Calculated properties

C solute at the Σ5 (310)[001] STGB in bcc Mo, interstitial, 6.37 solute atoms per nm² / PBEsol + Landauer transport (remark: the same calculation in r2SCAN missed its lab check on pure metals' clean boundaries; the solute changed the boundary's structure) / change in specific resistance relative to the clean grain boundary 0.949 fΩ m² / areal resistance 1.59 fΩ m² / electron reflection coefficient R (mean) 66.7 % / Landauer conductance per unit area 0.4208 ×10¹⁵ S/m²
Si substituting for Mo at the asymmetric 60° grain boundary (-9 3 4)/(-5 -1 20) in C11b MoSi2, lowest arrangement found, 1.66 antisite atoms per nm² / LAK + Landauer transport (remark: the same calculation in r2SCAN missed its lab check on pure metals' clean boundaries; includes any change in the boundary's own structure; sensitive to the cell, as the crystal has few channels; may not be converged) / change in specific resistance relative to the clean grain boundary 102.3 fΩ m²
interstitially dissolved carbon at the asymmetric 70° boundary between (10 -6 -4 1) and (8 -6 -2 -9) facing planes in hcp ruthenium, site ranked 89 of 94 from the most stable by a learned potential, 0.99 solute atoms per nm² / r2SCAN + Landauer transport (remark: this method missed its lab check on pure metals' clean boundaries) / change in specific resistance relative to the clean grain boundary 0.085 fΩ m² / areal resistance 0.844 fΩ m² / average electron reflection coefficient, incident from the (10 -6 -4 1) grain 54.4 % / average electron reflection coefficient, incident from the (8 -6 -2 -9) grain 59.9 % / Landauer conductance per unit area 0.6765 ×10¹⁵ S/m²
interstitial F at the Σ3 (111)[1-10] symmetric tilt grain boundary in CsCl-type NiAl, 7.04 solute atoms per nm² / r2SCAN + Landauer transport (remark: this method missed its lab check on pure metals' clean boundaries; the solute changed the boundary's structure; may not be converged) / change in specific resistance relative to the clean grain boundary 1.01 fΩ m² / areal resistance 1.71 fΩ m² / electron reflection coefficient R (mean) 64.8 % / Landauer conductance per unit area 0.3798 ×10¹⁵ S/m²